When BaGa2SiS6 [P1] is calculated with G0W0 with the Bethe-Salpeter equation (from r2SCAN), the lowest direct exciton energy (G0W0+BSE) is 4.35 eV and the computed exciton binding energy included in the optical gap is 0.28 eV.
We ran G0W0 with the Wannier-Mott model (from r2SCAN) on LiGeSbTe3 [#156] (remark: with the binding by the Wannier-Mott model) and found that its lowest direct exciton energy (G0W0+BSE) is 1.17 eV.
We ran G0W0 with the Bethe-Salpeter equation (from r2SCAN) on wollastonite (monocalcium silicate) [#2] and found that its lowest direct exciton energy (G0W0+BSE) is 7.30 eV and its computed exciton binding energy included in the optical gap is 0.94 eV.
When MgGaF5 [#20] is calculated with G0W0 with the Bethe-Salpeter equation (from r2SCAN), the lowest direct exciton energy (G0W0+BSE) is 9.52 eV and the computed exciton binding energy included in the optical gap is 1.64 eV.